The V(Bi) (q = 0) defect in TlBiSeTe (R3m) (28-atom cell, from the pure elements) was studied in DFT-PBEsol (remark: doubtful: it includes the strain energy of another functional's geometry), where its ΔE_f equals 2.20 eV. Within DFT-r2SCAN, a neutral Al-on-Ga antisite (site 2 of 2) in In2Ga2AlAs5 (Cm) (30-atom cell, from the pure elements) is found to have a ΔE_f of -0.36 eV. Within DFT-PBE, the V(Ru) (q = 0) defect in FeSi-type ruthenium monosilicide (32-atom cell, Si-rich) (remark: doubtful: it includes the strain energy of another functional's geometry) is found to have a ΔE_f of 0.09 eV. Within SevenNet-l3i5 (machine-learned potential), a neutral Si-on-Sn antisite in Mg2SnSiN4 (I-4) (32-atom cell, from the pure elements) is found to have a ΔE_f of -2.62 eV. The O(i) (q = 0) defect in Zr3NbN4 (Cmmm) (32-atom cell, from the pure elements) was studied in SevenNet-l3i5 (machine-learned potential), where its ΔE_f equals 0.05 eV. The V(Si) (q = 0) defect (next to 5 Si and 5 Ta) in Ta3Ge2Si4 (C2) (27-atom cell, from the pure elements) was studied in DFT-r2SCAN (remark: doubtful: it includes the strain energy of another functional's geometry), where its ΔE_f equals 2.08 eV. A neutral N vacancy (site 2 of 3) in HfTi4N5 (R-3m) (40-atom cell, from the pure elements) was studied in DFT-PBEsol, where its ΔE_f equals 2.88 eV. The V(O) (q = 0) defect (4-fold site) in Zn2Ti3O8 (R-3m) (26-atom cell, from the pure elements) was studied in SevenNet-l3i5+D3(BJ) (machine-learned potential), where its ΔE_f equals 5.95 eV. Within DFT-PBE, the V(W) (q = 0) defect in tungsten (W) (32-atom cell, from the pure elements) is found to have a ΔE_f of 3.38 eV. When W (bcc, Im-3m) is measured, the vacancy formation energy is 3.6 eV (quenching). The Ga(i) (q = 0) defect in ordered Ga0.5Al0.5N (P3m1) (32-atom cell, from the pure elements) was studied in DFT-PBEsol, where its ΔE_f equals 9.13 eV. The V(Au) (q = 0) defect in A15 Ti3Au (32-atom cell, Au-rich) was studied in DFT-PBEsol, where its ΔE_f equals 4.50 eV. The V(Pb) (q = 0) defect (site 2 of 3) in PbSiC2 (P3m1) (36-atom cell, from the pure elements) was studied in DFT-PBEsol, where its ΔE_f equals 3.94 eV. Within SevenNet-l3i5 (machine-learned potential), the V(O) (q = 0) defect (3-fold site) in HfZr2TiO8 (I-4) (24-atom cell, from the pure elements) is found to have a ΔE_f of 5.88 eV. A neutral B interstitial in w-BN (P63mc) (36-atom cell, N-rich) was studied in DFT-PBEsol, where its ΔE_f equals 14.70 eV. Within DFT (LDA), a neutral Mg-on-Zn antisite in Mg2CdZnS4 (R3m) (32-atom cell, from the pure elements) (remark: doubtful: it includes the strain energy of another functional's geometry) is found to have a ΔE_f of -1.47 eV. The V(In) (q = 0) defect (site 2 of 5) in In5AlAs6 (P1) (36-atom cell, from the pure elements) was studied in DFT-r2SCAN, where its ΔE_f equals 3.96 eV.